monoclinic PdMnTl2Br6 (C2/m, No. 12) was studied in r2SCAN+U+rVV10, where its ΔH_f equals -0.9 eV per atom.